Simulation summary

crystal	system	functional	remark	result
In-Ga-Zn oxide (amorphous, 1:2:1 metal atomic ratio)	Ga atom (neighbours O at 1.82, 1.82, 1.87 and 1.88 Å; nearest metal Ga at 3.08 Å; 4.44 Å from the defect) at interstitial H (charge 0; as H on metal; nearest metals Zn at 1.9 Å, Ga at 2.7 Å, Ga at 3.0 Å, Ga at 3.2 Å and Zn at 3.4 Å)	r2SCAN	a learned potential made the glass; the structure isn't a minimum in HSE06; this form is never the stable one in HSE06	atomic s spin population ρs in the PAW sphere 0.001 electrons; p spin population ρp inside the atom's PAW sphere 0.003 electrons; on-site d spin population (PAW sphere) 0.001 electrons
In-Ga-Zn oxide (amorphous, 2:1:1 metal atomic ratio)	In atom (neighbours O at 2.08, 2.12, 2.15 and 2.28 Å; nearest metal Ga at 3.06 Å; 1.82 Å from the defect) with the most spin in its sphere at an O vacancy (charge +1; the missing O was bonded to 3 In; nearest metals In at 1.8 Å, In at 2.1 Å, In at 2.3 Å, In at 3.1 Å and Ga at 3.3 Å)	HSE06 on r2SCAN geometries	a learned potential made the glass; it may ionize in a larger cell; this form is never the stable one in HSE06	atomic s spin population ρs in the PAW sphere 0.122 electrons; p spin population ρp inside the atom's PAW sphere 0.063 electrons; on-site d spin population (PAW sphere) 0.006 electrons
amorphous Ga2O3	O atom (neighbours Ga at 1.84 Å (which has 4 O), Ga at 1.88 Å (4 O), Ga at 2.04 Å (4 O); 2.99 Å from the defect) at an O vacancy holding one H (charge 0; as H on metal; the missing O was bonded to 3 Ga; nearest metals Ga at 1.8 Å, Ga at 1.9 Å, Ga at 2.1 Å, Ga at 3.1 Å and Ga at 3.3 Å)	HSE06 on r2SCAN geometries	a learned potential made the glass; this form is never the stable one in HSE06	atomic s spin population ρs in the PAW sphere 0.015 electrons; p spin population ρp inside the atom's PAW sphere 0.069 electrons
In-Ga-Zn oxide (amorphous, 1:1:2 metal atomic ratio)	O atom (neighbours Zn at 2.01 Å (which has 4 O), In at 2.08 Å (4 O), In at 2.19 Å (6 O), In at 2.20 Å (6 O); 4.0 Å from the defect) at an O vacancy holding one H (charge 0; as H on metal; the missing O was bonded to 1 In and 2 Zn; nearest metals Zn at 1.8 Å, Zn at 2.2 Å, Zn at 2.8 Å, In at 3.0 Å and Zn at 3.3 Å)	HSE06 on r2SCAN geometries	a learned potential made the glass; it may ionize in a larger cell; this form is never the stable one in HSE06	atomic s spin population ρs in the PAW sphere 0.010 electrons; p spin population ρp inside the atom's PAW sphere 0.053 electrons
a-InGaZnO4 cooled at a rate of 270 × 10¹² K/s	Zn atom (neighbours O at 1.94, 1.97, 1.99 and 2.04 Å; nearest metal Ga at 2.80 Å; 5.52 Å from the defect) at an O vacancy holding one H (charge 0; as H on metal; the missing O was bonded to 1 In, 1 Ga and 2 Zn; nearest metals Ga at 1.9 Å, Zn at 2.4 Å, Zn at 2.5 Å, In at 2.9 Å and Ga at 3.4 Å)	HSE06 on r2SCAN geometries	a learned potential made the glass; this form is never the stable one in HSE06	atomic s spin population ρs in the PAW sphere 0.000 electrons; p spin population ρp inside the atom's PAW sphere 0.002 electrons; on-site d spin population (PAW sphere) 0.010 electrons
amorphous InGaO_x (In/Ga = 1/5)	Ga atom (neighbours O at 1.83, 1.83 and 1.85 Å; nearest metal Ga at 2.84 Å; 1.91 Å from the defect) with the most spin in its sphere at an O vacancy (charge +1; the missing O was bonded to 4 Ga; nearest metals Ga at 1.9 Å, Ga at 2.2 Å, Ga at 2.3 Å, Ga at 2.4 Å and Ga at 3.5 Å)	HSE06 on r2SCAN geometries	a learned potential made the glass; it may ionize in a larger cell; this form is never the stable one in HSE06	atomic s spin population ρs in the PAW sphere 0.102 electrons; p spin population ρp inside the atom's PAW sphere 0.094 electrons; on-site d spin population (PAW sphere) 0.013 electrons
In-Ga-Zn oxide (amorphous, 1:3:6 metal atomic ratio)	Zn atom (neighbours O at 1.93, 1.98, 2.02 and 2.19 Å; H at 1.80 Å; nearest metal Zn at 2.85 Å; 1.8 Å from the defect) at interstitial H (charge 0; as H on metal; nearest metals Zn at 1.8 Å, Zn at 1.8 Å, Ga at 2.4 Å, Ga at 2.7 Å and Zn at 3.0 Å)	HSE06 on r2SCAN geometries	a learned potential made the glass; the structure isn't a minimum in HSE06; this form is never the stable one in HSE06	atomic s spin population ρs in the PAW sphere -0.008 electrons; p spin population ρp inside the atom's PAW sphere -0.002 electrons; on-site d spin population (PAW sphere) 0.047 electrons
amorphous In-Ga-Zn oxide (In:Ga:Zn = 3:1:2)	In atom (neighbours O at 2.12, 2.14, 2.17, 2.19, 2.25 and 2.36 Å; nearest metal Zn at 3.02 Å; 3.52 Å from the defect) at interstitial H (charge 0; as H on metal; nearest metals Zn at 1.7 Å, Zn at 1.9 Å, In at 2.7 Å, Ga at 3.1 Å and In at 3.3 Å)	r2SCAN	a learned potential made the glass; the structure isn't a minimum in HSE06; this form is never the stable one in HSE06	atomic s spin population ρs in the PAW sphere -0.001 electrons; p spin population ρp inside the atom's PAW sphere -0.001 electrons; on-site d spin population (PAW sphere) 0.000 electrons